Computed values

Q: What does r2SCAN+rVV10//rev-vdW-DF2 give for the surface reaction Al(C2H5)3* → Al(C2H5)2* + C2H5* on θ-phase CuAl2(101) (Al/Cu termination) (remark: this method puts whole depositions too far uphill)?
A: The reaction energy (each species adsorbed separately) is -0.35 eV.

Task: estimate the RPBE on r2SCAN geometries result for Pd migration by the vacancy mechanism in RuAl [Pm-3m] (starting from Pd on Al's site and a vacancy of Al, whose lowest pair has Pd moved to Ru's site) (remark: not checked against measurements; a structure wasn't relaxed in its final electronic state; a lower, disordered structure isn't counted; the vacancy wasn't relaxed in its final electronic state).
Answer: solute-vacancy binding energy (positive if they attract) 0.43 eV

Q: What does ωB97M-V/SMD//B3LYP-D4 give for the second intermediate in the aqueous cleavage of the Si-Si bond of SiH2F-SiH3 (a cluster model of silicon) by F⁻ with NH4⁺ (3 further explicit waters, etchant at 1 mol/L, its parts already together, associative path; at this point: with the bond broken and a new group on the center)?
A: The intrinsic atomic orbital charge on the central Si is 1.45 e, the intrinsic atomic orbital charge on the leaving Si is -0.23 e and the Si-O Wiberg bond order (new bond) is 0.41.

Q: What does harmonic transition-state theory on optB88-vdW//rev-vdW-DF2 give for the reaction TiCpCl3* → Ti(cyclo[CCHCHCHCH])Cl3* + H* on Al-terminated Al3Ti(110) precovered with 7.1 CH3 per nm² (1.4 nm² cell) (remark: the same calculation in rev-vdW-DF2 missed its lab check on clean surfaces' barriers; the layer has a lower arrangement that the search missed; the search may have missed a lower arrangement of the layer; the layer is metastable; may be too fast, as any rise to the separated fragments isn't counted)?
A: The log10 of the reaction probability per collision from the gas (300 °C, if the layer doesn't block it) is -18.3.

Q: What does r2SCAN give for a Zn atom (neighbours O at 1.92, 1.96 and 1.99 Å; H at 1.77 Å; nearest metal Zn at 2.80 Å; 1.77 Å from the defect) at an O vacancy holding one H (charge +1; as H on metal; the missing O was bonded to 1 In and 2 Zn; nearest metals Zn at 1.8 Å, Zn at 1.9 Å, In at 2.0 Å, In at 3.2 Å and In at 3.7 Å) in amorphous oxide of In and Zn in the atomic ratio 5:1 (remark: not checked against measurements; a learned potential made the glass; without the cell's charged background, about 0.2 eV higher per unit of positive charge; with the core hole its sign may differ)?
A: The initial-state Zn 1s binding-energy shift (relative to its element's mean in the defect-free film) is 0.69 eV and the initial-state Zn 1s binding-energy shift (relative to the same atom without the defect) is 1.12 eV.

Q: What does harmonic transition-state theory on RPBE//rev-vdW-DF2 give for the reaction CH3OH* → CH3O* + H* on Ru(0001) precovered with 9.8 CO per nm² (1.02 nm² cell) (remark: the barrier may be too high, as the path starts above the reactants' lowest state)?
A: The log10 of the forward rate constant in s⁻¹ (200 °C) is 3.2, the log10 of the forward rate constant in s⁻¹ (300 °C) is 4.9, the log10 of the forward rate constant in s⁻¹ (400 °C) is 6.1 and the log10 of the backward rate constant in s⁻¹ (300 °C, per site at unit coverages) is 2.6.

Q: What does HSE06 on r2SCAN geometries give for an In atom (neighbours O at 2.03, 2.05, 2.07 and 2.12 Å; nearest metal In at 3.11 Å; 2.44 Å from the defect) at an O vacancy (charge +2; the missing O was bonded to 2 In and 1 Zn; nearest metals Zn at 2.1 Å, In at 2.4 Å, In at 2.8 Å, Zn at 3.1 Å and Zn at 3.1 Å) in amorphous multicomponent oxide with In, Ga and Zn cations in a mole ratio of 2:1:3 (remark: such values missed their lab check, which had only other elements; a learned potential made the glass; includes a lasting rearrangement of the glass)?
A: The quadrupole coupling C_Q of ¹¹⁵In is -306 MHz and the field-gradient asymmetry η is 0.39.

Task: estimate the HSE06 result for Se on O's site in monoclinic ZrO2 [P21/c] (charge -1, spin 1/2, on the O site with 3 Zr at a mean 2.09 Å, about C1 symmetry, nucleus: Zr with 6 O at 2.14 to 2.27 Å and 1 Se at 2.49 Å, with the most spin) (remark: hardly checked against measurements for such a metal; much of the isotropic part may be the PAW potential's error; the isotropic part is numerically unsure by about 3 MHz; the orbital term is left out, and may be large; the isotropic part lacks core polarization).
Answer: isotropic ⁹¹Zr hyperfine coupling a 58.3 MHz

Task: estimate the r2SCAN result for an O atom (bonded to 3 In and 1 Ga; 2.96 Å from the defect) at an O vacancy (charge 0; the missing O was bonded to 1 In, 2 Ga and 1 Zn; nearest metals Ga at 1.6 Å, Ga at 1.6 Å, In at 2.2 Å, Zn at 2.4 Å and In at 3.7 Å) in amorphous multicomponent oxide with In, Ga and Zn cations in a mole ratio of 2:1:1 (remark: not checked against measurements; a learned potential made the glass; with the core hole its sign may differ).
Answer: initial-state O 1s binding-energy shift (relative to its element's mean in the defect-free film) 0.17 eV and initial-state O 1s binding-energy shift (relative to the same atom without the defect) 0.04 eV

Q: What does HISS give for extra H atom at an interstitial site near the amorphous Al2O3/amorphous Si3N4 interface (1.1 Å into the amorphous Si3N4 from interface 2, bonded to 1 O at charge +1, bonded to 1 Al + 1 Si at charge -1) (remark: one site in one model; a metastable level in HSE06; the same calculation in HSE06 missed its lab check)?
A: The transition level above valence band of amorphous Si3N4 (0/-1) is 1.45 eV.

Task: estimate the r2SCAN result for an O atom (bonded to 3 Ga at 1.81 to 1.91 Å) in amorphous oxide of In and Ga in the atomic ratio 1:5 (defect-free, quenched sample 6) (remark: such values missed their lab check; a learned potential made the glass).
Answer: quadrupole coupling C_Q of ¹⁷O 4.93 MHz and field-gradient asymmetry η 0.55

Task: estimate the RPBE//r2SCAN+rVV10 result for the removal of one surface atom as GaH3(g) on GaAs(110) slab, initially bare, with H surface coverage of 3.0 atoms per square nanometre (1.35 nm² cell) (remark: not checked against measurements; an upper bound).
Answer: removal energy (at the easiest site found, with any ligands taken from the surface) 2.78 eV

Q: What does HSE06 on r2SCAN geometries give for an In atom (bonded to 6 O at 2.12 to 2.23 Å) in amorphous multicomponent oxide with In, Ga and Zn cations in a mole ratio of 1:2:1 (defect-free, quenched sample 5) (remark: such values missed their lab check, which had only other elements; a learned potential made the glass)?
A: The quadrupole coupling C_Q of ¹¹⁵In is 188 MHz.

Task: estimate the r2SCAN+rVV10 result for one Br atom on free-standing graphene with a four-atom hole (one C and its three neighbours) whose 6 rim atoms each carry one H (remark: r2SCAN+rVV10 missed the one such barrier measured; the atom probably desorbs more easily than it passes).
Answer: barrier to pass through the sheet from where it lands 2.17 eV

Q: What does r2SCAN give for Mg-doped InSb (F-43m, 2.3×10²⁰ cm⁻³, 1.56% of In sites substituted) (periodic array of neutral dopants, at the undoped r2SCAN+rVV10 lattice, no spin-orbit coupling) (remark: the same calculation in HSE06 missed its lab check)?
A: The rise of the absorption edge (undoped host with as many holes in rigid bands) is 0.257 eV, the optical effective mass (undoped host with as many holes in rigid bands) is 0.364 m_e and the unscreened plasma energy (undoped host with as many holes in rigid bands) is 0.924 eV.

Q: What does PBE0-D3(BJ)//ωB97X-D3(BJ) give for the gas-phase dissociative ionization e⁻ + Ni(OH)(dmap) → Ni(OH)⁺ + dmap + 2 e⁻ (dmap: 1-dimethylamino-2-propoxo) (remark: not checked against measurements)?
A: The thermochemical threshold energy at 0 K is 12.63 eV.

Task: estimate the rev-vdW-DF2 result for the band of the antisymmetric N-C stretch of CH2 bonded to C and N (mixed with the skeletal bend at CH2 bonded to two C; 2 modes per cell) at the reacting site after the step O-H* + SiMe3(NC4H8) → O-SiMe2(NC4H8)* + CH4 on amorphous SiO2 surface with 4.1 OH groups per nm² (1.5 nm² cell) (remark: such values missed their lab check in r2SCAN+rVV10; one small patch, and a learned potential made the glass; the product may have lower forms).
Answer: harmonic wavenumber (intensity-weighted mean) 1032 cm-1

Q: What does DD-r2SCAN give for Li on Ga's site next to Mg on Ga's site in wurtzite GaN [P63mc] (net spin 1 μB at charge 0 and 2 μB at charge -1, in a metastable form at charge -1) (remark: from an extrapolated curve; such barriers missed their lab check, and real ones can be far lower)?
A: The classical capture barrier from the configuration-coordinate curves (hole capture at charge -1) is 1.29 eV.

Q: What does PBEsol on HSE06 geometries give for Mg on Si's site next to O on C's site in 4H-SiC [P63mc] (4H polytype, charge +1, spin 1/2, on the hexagonal site of C and the quasi-cubic site of Si, about C1 symmetry, nucleus: Mg with 3 C at 2.05 to 2.16 Å and 1 O at 2.09 Å, part of the defect, 2.16 Å from the atom with the most spin)?
A: The quadrupole coupling eQVzz/h of ²⁵Mg is -14.3 MHz and the net spin on the atom (in its Voronoi cell) is 0.044 electrons.

Task: estimate the rev-vdW-DF2 result for an ordered monolayer of the sulfonic acid C4H10O3S (R-SO3H → RSO3* + H*, R = butyl, H* on a surface anion) on bare β-Ga2O3(010) (2.91 molecules per nm², 2 per cell) (remark: this kind of calculation missed its lab check; such tilts were far too large).
Answer: mean tilt of the tails from the surface normal 60.5 degrees

Q: What does B2GP-PLYP-D3(BJ)//ωB97X-D3(BJ) give for the gas-phase dissociative electron attachment e⁻ + BMe3(OMe2) → BMe2(OMe2)⁻ (as loosely held pieces) + CH3 (remark: not checked against measurements)?
A: The thermochemical threshold energy at 0 K is 4.35 eV.

Task: estimate the r2SCAN ΔSCF on r2SCAN+rVV10 geometries result for a C atom (in C5H5Co; bonded to H, 2 C and Co; one of 5 alike) of the adsorbed product of the step Co(C5H5)(CO)* → Co(C5H5)* + CO* (earlier: CoCp(CO)2 dissociates at its bond to CO) on bare Rh(111) slab (coverage 1.01 per nm²) (remark: not checked against measurements; may be in another magnetic state; the product may have lower forms).
Answer: core-level C 1s binding-energy shift (relative to C bonded to H, 2 C and Co in gaseous CoCp(CO)2, after adding the adsorbate-free surface's work function) -1.83 eV, initial-state part of the C 1s shift (relative to C bonded to H, 2 C and Co in gaseous CoCp(CO)2, after adding the adsorbate-free surface's work function) 0.52 eV and final-state (screening) part of the C 1s shift (relative to C bonded to H, 2 C and Co in gaseous CoCp(CO)2, after adding the adsorbate-free surface's work function) -2.35 eV

Task: estimate the HSE06 on r2SCAN geometries result for an O atom (bonded to 2 Ga and 2 Zn; to 1 Ga and 2 Zn without the defect; 2.69 Å from the defect) at an O vacancy (charge +2; the missing O was bonded to 1 Ga and 3 Zn; nearest metals Zn at 2.0 Å, Zn at 2.0 Å, Ga at 2.2 Å, Zn at 2.8 Å and Ga at 3.0 Å) in amorphous multicomponent oxide with In, Ga and Zn cations in a mole ratio of 1:3:6 (remark: such values missed their lab check; a learned potential made the glass; includes a lasting rearrangement of the glass).
Answer: quadrupole coupling C_Q of ¹⁷O 2.46 MHz

Q: What does r2SCAN+rVV10//rev-vdW-DF2 give for the reaction SiH2Cl2* → SiH2Cl* + Cl* on Si-terminated MnP-type RhSi(011) (axes b < a < c) precovered with 4.4 CH2CHCH2 per nm² (1.58 nm² cell) (remark: the same calculation in rev-vdW-DF2 missed its lab check on clean surfaces' barriers; the barrier may be too high, as the path starts above the reactants' lowest state; the layer rearranges into a higher form than its reference, and a lower one may exist)?
A: The activation barrier from the adsorbed reactant is 2.51 eV and the energy of the transition state relative to the gas-phase reactant is 2.12 eV.

Q: What does RPBE//rev-vdW-DF2 give for Mo((CH3)3CN)2(NH3)* → Mo((CH3)3CN)2* + NH3* on Mo/N-terminated β-Mo2N(001) (remark: the program warned about an electronic state)?
A: The activation barrier from the adsorbed reactant is 0.29 eV.

Q: What does rev-vdW-DF2 give for the reaction HCN* → CN* + H* on Si-terminated Mo3Si(110) precovered with 17.7 Si per nm² (1.35 nm² cell) (remark: the surface itself rearranges; the search may have missed a lower arrangement of the layer; the saddle is mainly another motion than the bond's breaking)?
A: The C-H distance in the transition state (breaking bond) is 1.10 Å, the magnitude of the transition state's imaginary frequency (rigid slab) is 454 cm-1, the net Bader charge on the adsorbate in the transition state is -0.42 e and the zero-point correction to the forward barrier is -0.10 eV.

Task: estimate the HSE06 result for O on the N site in orthorhombic disilicon dinitride oxide [Cmc21] (net spin 0 μB at charge -1 and 1 μB at charge -2, in a metastable form at charge -2) (remark: one charge is never the lowest (negative U); one charge would lose its carrier to a band).
Answer: transition level above valence band (-1/-2) 6.65 eV and transition level below conduction band (-1/-2) -0.05 eV

Q: What does HSE06 on r2SCAN+rVV10 geometries give for layered hexagonal (held flat) AlN with B on 4.17% of the cation sites and La on 4.17% of the cation sites (stress-free, one quasi-random Al44B2La2N48 cell) (remark: this method missed its lab check)?
A: The calculated band gap (counting any defect levels) is 3.7 eV.

Task: estimate the PBE0-D3(BJ)//ωB97X-D3(BJ) result for the gas-phase ligand exchange In(CH3)3 + Si(CH3)3(N(CH3)2) → In(N(CH3)2)(CH3)2 + Si(CH3)4 (remark: not checked against measurements).
Answer: reaction enthalpy at 298 K 9.5 kJ/mol

Q: What does r2SCAN on HSE06 geometries give for a Hf atom occupying a Si lattice site paired with Si on the N site in β-trisilicon tetranitride [P63/m] (charge -2, spin 1/2, on the N site with 3 Si at a mean 1.74 Å, about C1 symmetry, nucleus: Si with 1 N at 2.21 Å and 2 Si at 2.39 to 2.46 Å, part of the defect and with the most spin) (remark: the isotropic part lacks core polarization)?
A: The isotropic ²⁹Si hyperfine coupling a is -22.2 MHz and the axial ²⁹Si hyperfine coupling b (A∥ = a + 2b) is -51.0 MHz.

Q: What does HSE06 (relaxed in HSE06) give for interstitial hydrogen in amorphous indium gallium zinc oxide (In:Ga:Zn = 4:1:1) (Fermi level at the conduction band minimum, against ½H2) (remark: a learned potential made the glass; not checked against measurements)?
A: The standard deviation over sites of the formation energy (charge +1) is 0.23 eV.

Task: estimate the r2SCAN+rVV10//rev-vdW-DF2 result for atomic C adlayer on Al-terminated Ni2Al3(10-11) (1.21 nm² cell) (remark: not checked against measurements; the surface itself rearranges).
Answer: mean formation energy per adsorbate (9.9 per nm², against CH4(g) and H2(g)) 2.09 eV and mean formation energy per adsorbate (12.4 per nm², against CH4(g) and H2(g)) 2.39 eV